When an O atom (bonded to 4 In at 2.09 to 2.56 Å) in amorphous In-Ga-O with In:Ga = 3:1 (quenched structure 6, no defects) is calculated with r2SCAN with semicore states (remark: such values missed their lab check; a learned potential made the glass; the sign means little, as η is near 1), the quadrupole coupling C_Q of ¹⁷O is -2.37 MHz.
We ran r2SCAN on an O atom (bonded to 1 In, 1 Ga and 1 Zn; 3.86 Å from the defect) at interstitial H (charge -1; as H on metal; nearest metals Zn at 1.6 Å, Ga at 1.7 Å, Ga at 3.2 Å, Ga at 3.5 Å and Zn at 3.6 Å) in a-InGaZnO (In:Ga:Zn = 2:3:1) (remark: such values missed their lab check; a learned potential made the glass; usually not the lowest form at this charge) and found that its quadrupole coupling C_Q of ¹⁷O is 5.19 MHz and its field-gradient asymmetry η is 0.57.
We ran r2SCAN on an O atom (bonded to 2 Ga and 1 Zn; 3.33 Å from the defect) at an O vacancy holding one H (charge -1; as H on metal; the missing O was bonded to 4 Zn; nearest metals Zn at 1.8 Å, Zn at 1.8 Å, Zn at 2.0 Å, Zn at 2.2 Å and Ga at 3.1 Å) in amorphous Ga-Zn-O with Ga:Zn = 1:2 (remark: such values missed their lab check; a learned potential made the glass; it may ionize in a larger cell; metals trap two of the electrons, and in HSE06 such forms are almost never as stable as charge +1) and found that its quadrupole coupling C_Q of ¹⁷O is 5.10 MHz and its field-gradient asymmetry η is 0.62.
We ran LAK on r2SCAN geometries on an O atom (bonded to 2 Ga and 1 Zn at 1.82 to 2.00 Å) in amorphous Ga-Zn-O with Ga:Zn = 2:1 (quenched structure 3, no defects) (remark: such values missed their lab check; a learned potential made the glass) and found that its quadrupole coupling C_Q of ¹⁷O is 5.61 MHz.
When an O atom (neighbours Ga at 1.86 Å (which has 3 O), Ga at 1.89 Å (4 O), Zn at 1.99 Å (4 O); H at 2.16 Å; 2.16 Å from the defect) at an O vacancy with one H 3.9 Å away (charge -1; as H on metal; the missing O was bonded to 3 Ga; the metals nearest to the vacant site are Ga at 1.3 Å, Ga at 1.5 Å, Zn at 1.8 Å, Zn at 3.2 Å and Zn at 3.3 Å) in amorphous Ga-Zn oxide (Ga:Zn = 1:1) is calculated with HSE06 on r2SCAN geometries (remark: such values missed their lab check; a learned potential made the glass; metals trap two of the electrons), the quadrupole coupling C_Q of ¹⁷O is 6.50 MHz and the field-gradient asymmetry η is 0.13.
We ran r2SCAN on an O atom (bonded to 1 In and 2 Ga; 3.83 Å from the defect) at an O vacancy (charge +2; the missing O was bonded to 2 In and 1 Ga; nearest metals Ga at 2.2 Å, In at 2.5 Å, Ga at 2.5 Å, In at 2.9 Å and In at 3.5 Å) in amorphous In-Ga-O with In:Ga = 1:2 (remark: such values missed their lab check; a learned potential made the glass) and found that its quadrupole coupling C_Q of ¹⁷O is 3.27 MHz and its field-gradient asymmetry η is 0.44.
When an O atom (bonded to 1 In and 3 Ga at 1.94 to 2.18 Å) in amorphous In-Ga oxide (In:Ga = 1:1) (defect-free, quenched sample 6) is calculated with LAK on r2SCAN geometries (remark: such values missed their lab check; a learned potential made the glass), the quadrupole coupling C_Q of ¹⁷O is 2.14 MHz.
When an O atom (bonded to 3 In and 1 Ga at 1.92 to 2.24 Å) in a-InGaZnO (In:Ga:Zn = 3:2:1) (quenched structure 5, no defects) is calculated with r2SCAN with semicore states (remark: such values missed their lab check; a learned potential made the glass), the quadrupole coupling C_Q of ¹⁷O is -1.50 MHz.